Calculated properties

PBEsol against the same mixture gives Ir3Si (iridium silicide) (I4/mcm) (compare: mixture) an energy above the competing phase assemblage at the GGA-PBEsol level of -2 meV/atom. PBEsol against the same mixture gives GeSeTi (P4/nmm) (compare: mixture) an energy above the competing phase assemblage at the GGA-PBEsol level of -11 meV/atom.